First-principles data

PBEsol+DMFT at 600 K, paramagnetic run on inverse spinel NFO [Imma], double counting: following, kelvin: 600 finished: paramagnetic DMFT band gap = 4.2 eV, largest long-time local moment (z component, paramagnetic DMFT) = 4.7 μ_B, maximum DMFT instantaneous local moment √⟨m_z²⟩ = 4.76 μ_B